Experimentally, bulk In0.5Ga0.5P (alloy, F-43m) has a band gap of 1.9 eV (298 K, direct, disordered, lattice-matched to GaAs, spectroscopic ellipsometry).
Task: estimate the HSE06 result for the (010) surface plane of ordered In0.5Ga0.5P [Cm] (4.0-Å-thick slab).
Answer: calculated direct gap Eg,dir 2.810 eV

Q: What does HSE06 give for the (11-20) surface plane of ordered Mg0.25Cd0.5Zn0.25S [R3m] (10.0-Å-thick slab)?
A: The calculated direct gap Eg,dir is 3.064 eV.

Q: What does HSE06 give for a sheet of CoAlCl6 (cobalt aluminum chloride) [C2] (layer number N = 1)?
A: The calculated direct gap Eg,dir is 3.722 eV.

Task: estimate the PBEsol result for the (010) surface plane of Pb4AsI5 [C2/m] (8.9-Å-thick slab).
Answer: calculated direct gap Eg,dir 1.448 eV

Task: estimate the HSE06 result for the (110) surface plane of ordered Ba0.5Sr0.5Te [P4/mmm] (10.2-Å-thick slab).
Answer: calculated direct gap Eg,dir 2.498 eV

Q: What does HISS give for the (010) surface of Mg2AgInSe4 [Cm] (10.6 Å film)?
A: The calculated direct gap Eg,dir is 2.311 eV.

Q: What does PBEsol give for LiAgC2 (lithium silver carbide) [P-6m2]?
A: The calculated direct gap Eg,dir is 2.038 eV.

Q: What does LDA (VWN) give for a sheet of ordered Cd0.5Hg0.5Te [P21/c] (2-layer slab)?
A: The calculated direct gap Eg,dir is 0.777 eV.